Simulation summary

Formula & Space group & Case & Theory & Surface energy per unit area [J/m2] \\
\hline
delafossite CuFeO$_2$ & - & (01-12) slab, terminated by O over CuFe & r2SCAN+U & 0.76 \\
hexagonal SrCaAu$_4$ & #191 & (10-10) slab, terminated by 2 Au over SrCa & DFT-r2SCAN & 0.89 \\
c-Zr$_3$N$_4$ & - & (1 0 0) slab, terminated by half a layer of Zr over 2 N & DFT-r2SCAN & 2.10 \\
orthorhombic SnS & #63 & (0 2 1) slab, terminated by S over Sn & r2SCAN+rVV10 & 0.23 \\
triclinic Y6OsI10(0 1 0) & P-1 & I-terminated, with I and YI beneath & r2SCAN+rVV10 & 0.17 \\
monoclinic Ba$_2$CrO$_5$ & #12 & (1 0 0) slab, terminated by O over Cr & DFT-r2SCAN & 0.47 \\
tetragonal Co$_3$Al$_2$Si & #123 & (0 0 1) slab, terminated by half a layer of Si over Co & DFT-r2SCAN & 2.59 \\
NdBi & Fm-3m & (111) surface, ending in half a plane of Bi over Nd & r2SCAN+rVV10 & 1.44 \\